First-principles data

| Compound | Case | Theory | Remark | Result |
|---|---|---|---|---|
| C in place of one Ti atom 4.2 Å below the TiN(100) surface | C moves off-site on relaxation | r2SCAN+rVV10 on rescaled rev-vdW-DF2 geometries | the same calculation in rev-vdW-DF2 missed its lab check on pure metals; run without spin, though it may be magnetic | ΔE for host + CH4(g) → host with C in place of one Ti + 2 H2(g) + Ti(s) 8.94 eV |
| the reaction cyclo[C(CCH)CHCH(O)CHCH]* + O* → cyclo[C(CC)CHCH(O)CHCH]* + OH* on Ru(10-11) | - | harmonic transition-state theory on RPBE//rev-vdW-DF2 | - | log10 of the site-normalized forward rate constant in s⁻¹ at unit coverages, 200 °C -4.7; log10 of the site-normalized forward rate constant in s⁻¹ at unit coverages, 300 °C -1.5; log10 of the site-normalized forward rate constant in s⁻¹ at unit coverages, 400 °C 0.7; log10 k_b (s⁻¹ per site, unit coverages) at 300 °C 3.3 |
| clean a-HfO2 | reaction Hf(hfac)4* + 4 H* (on O) → Hf vacancy holding 4 H + Hf(hfac)4(g) at a top Hf atom (originally bonded to 5 O), cell area 1.19 nm² | HSE06-D3(BJ)//r2SCAN+rVV10 | not checked against measurements; a state may be metastable; crowded by its periodic images; one patch of a glass that a learned potential made | energy cost of releasing the etch product from the surface into the gas phase 2.37 eV |
| rearranged OH-terminated amorphous InGaZnO4 with 6.9 OH/nm² replaced by Cl | reaction OH(surface) + 1/2 Cl2(g) → Cl(surface) + 1/2 O2(g) + 1/2 H2(g), cell area 1.16 nm² | r2SCAN+rVV10 | not checked against measurements; a rebuilt layer, which a real surface needn't reach; one patch of a glass that a learned potential made | mean ΔE_rxn from zero up to this coverage 1.13 eV |
| H3PO4(aq) + Ga(OH)2(SbH2)(H2O)(aq) → P(O)(OH)2(OGa(OH)2(H2O))(aq) + SbH3(aq) | undissociated species, c = 1 mol/L, pure H2O as implicit solvent only | ωB97M-V/C-PCM//B3LYP-D4 | checked against only a few measurements | Gibbs free energy change for the reaction at 25 °C -40.6 kJ/mol |
| amorphous SiO2 surface at a coverage of 4.1 OH per nm² | C atom (in a molecule with no bond to the surface; bonded to 3 C) of intact adsorbed benzaldehyde, adsorbed at a surface density of 0.69 × 10¹⁴ per cm² | PBEsol ΔSCF on r2SCAN+rVV10 geometries | not checked against measurements; one small patch, and a learned potential made the glass; the surface is metastable, as it has a lower form; at best metastable, as a reacted form is lower | core-level C 1s binding-energy shift (relative to C bonded to 3 C in gaseous benzaldehyde) -0.10 eV |
| the reaction CCN* → C2* + N* on Ir(111) | - | harmonic transition-state theory on optB88-vdW//rev-vdW-DF2 | the same calculation in rev-vdW-DF2 missed its lab check on barriers | 200 °C forward rate constant, log10(k/s⁻¹) -14.3; 300 °C forward rate constant, log10(k/s⁻¹) -9.7; 400 °C forward rate constant, log10(k/s⁻¹) -6.4; log10 k_b (s⁻¹ per site, unit coverages) at 300 °C -2.0 |
| wurtzite AlN co-doped with Ca (8.33% of cation sites) and Zr (8.33% of cation sites) | (0001) film, in-plane biaxial strain -2%, a single quasi-random Al40Ca4Zr4N48 configuration | PBEsol | not checked against measurements | low-frequency dielectric constant for E ⊥ c, clamped cell 9.38; static dielectric constant along c at fixed strain 11.51 |
| amorphous ternary oxide containing indium and zinc in a mole ratio of 5 to 1 | In atom (bonded to 6 O; 3.71 Å from the defect) at an O vacancy (charge 0; the missing O was bonded to 1 In and 2 Zn; nearest metals In at 1.7 Å, Zn at 1.7 Å, Zn at 2.6 Å, In at 3.5 Å and In at 3.6 Å) | HSE06 on r2SCAN geometries | such values missed their lab check, which had only other elements; a learned potential made the glass; the sign means little, as η is near 1 | C_Q(¹¹⁵In) -274 MHz |
| silicon-I | substitutional B atom next to a lattice vacancy (BSi–VSi), charge -1, spin 1, about C3v symmetry, nucleus: Si with 4 Si at 2.36 to 2.37 Å, 3.99 Å from the atom with the most spin, mean of 6 alike | DD-PBE0 on HSE06 geometries | the isotropic part lacks core polarization | A_iso(²⁹Si) -12.4 MHz; anisotropic ²⁹Si hyperfine constant b (A∥ = a + 2b) -1.97 MHz |
| glassy Nb2O5 | reaction Nb-O + H2O → Nb-OH + H-O of one molecule with one Nb-O bond, attack on Nb bonded to 6 O, cleaving one typical 2 Å bond to O that bridges 2 Nb at 163° | r2SCAN+rVV10 | not checked against measurements; a learned potential made the glass; other bonds change too; the search is unsure in glasses with a metal | relative energy ΔE of the reactant complex (free gas + empty glass = 0) -0.87 eV |
| formation of Hf(N(CH3)2)I3 and SiH3I from HfI4 and SiH3N(CH3)2 by gas-phase ligand exchange | - | CCSD(T)//ωB97X-D3(BJ) | not checked against measurements | enthalpy change of the reaction at 298 K 11.6 kJ/mol |